{"compound": "K2BaMo2O8", "space_group": "R-3m", "method": "r²SCAN", "total magnetic moment per atom [μB/atom]": 0.00}
{"compound": "MnCoIrSi", "space_group": "P21/m", "method": "r²SCAN", "total magnetic moment per atom [μB/atom]": 1.25}
{"compound": "Nb4Ru3", "space_group": "R-3", "method": "PBE", "total magnetic moment per atom [μB/atom]": 0.00}
{"compound": "Cs2NbSeBr5", "space_group": "I4mm", "method": "r²SCAN+rVV10", "total magnetic moment per atom [μB/atom]": 0.00}
{"compound": "Ca4FeO5", "space_group": "C2/m", "method": "r²SCAN+U", "remark": "the magnetic order is undecided", "total magnetic moment per atom [μB/atom]": 0.40}
{"compound": "Sr2CaTeO6", "space_group": "I4/m", "method": "r²SCAN", "total magnetic moment per atom [μB/atom]": 0.00}
{"compound": "CsIO3", "space_group": "Pmn21", "method": "r²SCAN", "total magnetic moment per atom [μB/atom]": 0.00}
{"compound": "PmAg5Zn", "space_group": "I-4m2", "method": "r²SCAN", "remark": "4f moments left out", "total magnetic moment per atom [μB/atom]": 0.00}
{"compound": "half-Heusler TiNiSb", "method": "PBE", "total magnetic moment per atom [μB/atom]": 0.00}
{"compound": "CaSnTeO6", "space_group": "P312", "method": "r²SCAN", "total magnetic moment per atom [μB/atom]": 0.00}
{"compound": "CsMnSb", "space_group": "P63/mmc", "method": "r²SCAN+rVV10", "total magnetic moment per atom [μB/atom]": 0.00}
{"compound": "TmPt2Al", "space_group": "Fm-3m", "method": "PBE", "remark": "4f moments left out", "total magnetic moment per atom [μB/atom]": 0.00}
{"compound": "TlP6Cl", "space_group": "Cc", "method": "r²SCAN", "total magnetic moment per atom [μB/atom]": 0.00}
{"compound": "kesterite-type Cu2ZnGeSe4", "method": "HSEsol", "total magnetic moment per atom [μB/atom]": 0.00}
{"compound": "Cs2CuSbBr6", "space_group": "Fm-3m", "method": "HSEsol", "total magnetic moment per atom [μB/atom]": 0.00}
{"compound": "LiZrPdAl", "space_group": "F-43m", "method": "r²SCAN+rVV10", "total magnetic moment per atom [μB/atom]": 0.00}
{"compound": "Ti2TaO6", "space_group": "C2/m", "method": "r²SCAN+U", "total magnetic moment per atom [μB/atom]": 0.00}
{"compound": "CsMnPO4", "space_group": "P-3", "method": "r²SCAN", "total magnetic moment per atom [μB/atom]": 0.00}
{"compound": "LiVI3", "space_group": "P6322", "method": "r²SCAN+U+rVV10", "total magnetic moment per atom [μB/atom]": 0.00}
{"compound": "TbTaON2", "space_group": "Pnma", "method": "PBE", "remark": "4f moments left out", "total magnetic moment per atom [μB/atom]": 0.00}
{"compound": "Ba3Tm2O6", "space_group": "R-3c", "method": "HSE06", "remark": "4f moments left out", "total magnetic moment per atom [μB/atom]": 0.00}
{"compound": "LiAgRuF6", "space_group": "C2/c", "method": "r²SCAN", "remark": "the magnetic order is undecided", "total magnetic moment per atom [μB/atom]": 0.00}
{"compound": "WS2", "space_group": "P-3m1", "method": "PBE", "total magnetic moment per atom [μB/atom]": 0.00}
{"compound": "Li3Ge", "space_group": "Fm-3m", "method": "PBE", "total magnetic moment per atom [μB/atom]": 0.00}
{"compound": "Ca5Ni13Ga2", "space_group": "P-3m1", "method": "r²SCAN+rVV10", "remark": "the magnetic order is undecided", "total magnetic moment per atom [μB/atom]": 0.14}
{"compound": "Ho2NiPt7", "space_group": "I4/mmm", "method": "r²SCAN", "remark": "4f moments left out; the magnetic order is undecided", "total magnetic moment per atom [μB/atom]": 0.16}
{"compound": "CsCaScTe3", "space_group": "Cmcm", "method": "PBE", "total magnetic moment per atom [μB/atom]": 0.00}
{"compound": "Cr2WTe6", "space_group": "P21/m", "method": "PBE", "total magnetic moment per atom [μB/atom]": 0.00}
{"compound": "Mo3NiB3", "space_group": "Cmcm", "method": "PBE", "total magnetic moment per atom [μB/atom]": 0.00}
{"compound": "TmRhTe", "space_group": "F-43m", "method": "PBE", "remark": "4f moments left out", "total magnetic moment per atom [μB/atom]": 0.00}
{"compound": "MgNb2N4", "space_group": "Cc", "method": "r²SCAN", "total magnetic moment per atom [μB/atom]": 0.00}
{"compound": "Rb2La3AsS4", "space_group": "R-3m", "method": "r²SCAN+rVV10", "total magnetic moment per atom [μB/atom]": 0.00}